## cubic SrTiO3 (Pm-3m), +1.6% uniaxial strain along [111]
PBEsol0 results
calculated minimum direct band gap: 4.277 eV
experimental value: unstrained SrTiO3 (Pm-3m): smallest direct gap 3.74 eV (photoelectrolysis quantum efficiency)

## CuAu-ordered GaAlN2 (P-4m2), -1.5% biaxial strain in the (110) plane
HSE06 results
calculated minimum direct band gap: 4.247 eV

## InAlPSb (No. 25)
HSE06@PBE results
calculated minimum direct band gap: 0.862 eV

## Ba2ZrTiO6 (P4/mmm), -1.2% biaxial strain in the (001) plane
HSE06 results
calculated minimum direct band gap: 3.857 eV

## SnBrI (P3m1), on the lattice of PbBrI
GW (G0W0@LDA) results
calculated minimum direct band gap: 2.919 eV

## cubic BaTiO3 (Pm-3m)
HSE03 results
calculated minimum direct band gap: 3.032 eV
experimental value: band gap 3.41 eV (thermal gap from high-temperature equilibrium conductivity (above 600 C), conductivity minimum vs PO2)

## AlInGa2O6 (No. 146)
PBE0 results
calculated minimum direct band gap: 5.401 eV

## Cd3ZnSSe3 (No. 6), biaxial ε∥ = +0.8%, (001) plane
PW91 results
calculated minimum direct band gap: 0.568 eV